First-principles data

| Formula | Symmetry | Case | Theory | Remark | Result |
|---|---|---|---|---|---|
| CrTi<sub>3</sub>Te<sub>6</sub> | R-3, #148 | - | DFT (r2SCAN) | - | magnetic moment 0.60 μB per atom |
| Cu<sub>2</sub>InAlS<sub>4</sub> | I-4, #82 | - | r²SCAN+rVV10 | - | lattice contribution to the thermal conductivity along a at 300 K (Boltzmann transport, r2SCAN functional) 7.43 W/m·K; lattice contribution to the thermal conductivity along b at 300 K (Boltzmann transport, r2SCAN meta-GGA) 7.43 W/m·K; c-axis κ<sub>lat</sub> at 300 K from first-principles Boltzmann transport (r²SCAN) 6.50 W/m·K; Λ at κ<sub>cum</sub>/κ<sub>L</sub> = 0.5 (r2SCAN phonon BTE, 300 K) 176.0 nm; isotropic average of the lattice thermal conductivity tensor at 300 K without isotopic disorder (phonon Boltzmann equation, r2SCAN meta-GGA) 7.15 W/m·K; 4ph share of heat-carrying phonon scattering at T = 300 K in vdW-corrected r2SCAN 17.2 % |
| Zr3GeO8 | I-42m | - | Boltzmann equation in r²SCAN | - | relative coherence contribution to the lattice thermal conductivity at 300 K (BTE, r2SCAN) 11.00 %; max-to-min anisotropy ratio of the phonon thermal conductivity at 300 K from r²SCAN BTE calculations 1.27; lattice contribution to the thermal conductivity along the least conducting axis at 300 K, calculated by solving the BTE with the r²SCAN functional 3.82 W/m·K; mean fractional phonon linewidth at T = 300 K from r²SCAN Boltzmann transport calculations 2.32 %; mean phonon thermal conductivity at 300 K calculated with the r2SCAN functional 4.52 W/m·K |
| Pd<sub>2</sub>Se (111) surface | Pnma, #62 | - | DFT (r2SCAN) | - | surface formation energy 0.51 J/m^2 |
| Sr2SnBi2 | Cmc21 | (021) surface | r²SCAN+rVV10 | may be polar | surface formation energy 0.62 J/m^2 |
| Cd<sub>2</sub>GeSiP<sub>4</sub> | I-4, #82 | - | hybrid DFT (HSE06) | - | calculated direct gap E<sub>g</sub>^dir 2.08 eV |
| CsCdAsO<sub>4</sub> | P2<sub>1</sub>/m, #11 | - | DFT (r2SCAN) | - | ΔE<sub>f</sub> -1.61 eV per atom |
| InAsS<sub>4</sub> | I-4, #82 | - | Boltzmann equation in r²SCAN+rVV10 | - | relative coherence contribution to the lattice thermal conductivity at 300 K (BTE, r2SCAN) 2.01 %; max-to-min anisotropy ratio of the phonon thermal conductivity at 300 K from r²SCAN BTE calculations 1.54; lattice contribution to the thermal conductivity along the least conducting axis at 300 K, calculated by solving the BTE with the r²SCAN functional 2.19 W/m·K; mean fractional phonon linewidth at T = 300 K from r²SCAN Boltzmann transport calculations 1.25 %; BTE-calculated mean phonon thermal conductivity κ<sub>ph</sub> at 300 K using the r²SCAN functional 2.58 W/m·K; direction-averaged lattice thermal conductivity κ<sub>L</sub> for 20 nm grains at 300 K from dispersion-corrected r2SCAN 1.04 W/m·K |
| YCo<sub>12</sub>B<sub>6</sub> | R-3m, #166 | - | Meep, on r²SCAN | - | 193 nm extinction ratio as a wire-grid polarizer 22.0 dB; wire-grid polarizer transmittance at 193 nm 30 % |
| LaTiSbO6 | P312 | temperature: 300 | Boltzmann equation in PET-MAD, on a structure that the potential relaxed and DFT didn't | - | orientationally averaged κ<sub>ph</sub> at T = 300 K from the BTE with MLIP force constants 5.93 W/m·K; lattice thermal conductivity (LTC) along the highest-LTC direction, MLFF-based BTE, 300 K 6.36 W/m·K; MLIP-BTE phonon thermal conductivity at 300 K, minimised over all directions 5.05 W/m·K; κ<sub>L</sub> anisotropy (max/min) at 300 K from the phonon BTE with an ML potential 1.26; Tr(κ<sub>L</sub>)/3 of the isotope-pure crystal at 300 K from the phonon Boltzmann equation with an ML interatomic potential 5.94 W/m·K; average phonon broadening relative to mode frequency at 300 K from the BTE with a machine-learning force field 1.92 % |
| Be2SnSiSb4 | I-4 | - | DFT (r2SCAN) | - | ΔE<sub>f</sub> 0.01 eV per atom |
| Rb<sub>2</sub>K<sub>12</sub>Se<sub>7</sub> | P-6, #174 | - | DFT (r2SCAN) | - | ΔE<sub>f</sub> -1.26 eV per atom |
| Be2GeSiP4 | I-4 | gap: HSE06, wavelength: 193, period: 100, width: 30, height: 150 | an index that was given by hand | with an index that was given by hand | 193 nm extinction ratio as a wire-grid polarizer 22.9 dB; wire-grid polarizer transmittance at 193 nm 45 %; real part of the film's complex refractive index at 193 nm 1.73; k (film, λ = 193 nm) 3.46 |
| ZnTiF<sub>6</sub> | R-3, #148 | temperature: 300 | Boltzmann equation in PET-MAD, on a structure that the potential relaxed and DFT didn't | - | orientationally averaged κ<sub>ph</sub> at T = 300 K from the BTE with MLIP force constants 3.01 W/m·K; lattice thermal conductivity (LTC) along the highest-LTC direction, MLFF-based BTE, 300 K 3.64 W/m·K; MLIP-BTE phonon thermal conductivity at 300 K, minimised over all directions 2.69 W/m·K; κ<sub>L</sub> anisotropy (max/min) at 300 K from the phonon BTE with an ML potential 1.36; Tr(κ<sub>L</sub>)/3 of the isotope-pure crystal at 300 K from the phonon Boltzmann equation with an ML interatomic potential 3.01 W/m·K; average phonon broadening relative to mode frequency at 300 K from the BTE with a machine-learning force field 4.85 % |
| Ta<sub>2</sub>WOs | Fm-3m, #225 | - | DFT (r2SCAN) | - | ΔE<sub>f</sub> -0.35 eV per atom |
| FeIrBr<sub>6</sub> | C2, #5 | temperature: 300, mass of: Ir, mass: 117.0 | Boltzmann equation in r²SCAN+U+rVV10, with Ir's mass set to 117 | without scattering by spins | r2SCAN+U phonon thermal conductivity in the b direction at 300 K from the Boltzmann transport equation with one element's atomic mass changed 3.89 W/m·K; κ<sub>ph</sub> ∥ c (300 K, phonon BTE, r2SCAN+U, mass of one atomic species changed) 1.16 W/m·K |